optB86b-vdW gives a ZrSSe/PtSe₂ van der Waals bilayer in AbC AbC stacking, upper ZrSSe layer with Se facing PtSe₂, S facing vacuum and Zr in between (bottom-up stacking notation, uppercase anions, strained into a commensurate 1×1 cell) (remark: not checked against measurements) an electrostatic potential jump from the vacuum below to the vacuum above of -3.1 mV, a rigid-layer shear mode frequency of 21.3 cm-1 and a rigid-layer breathing mode frequency of 31.2 cm-1.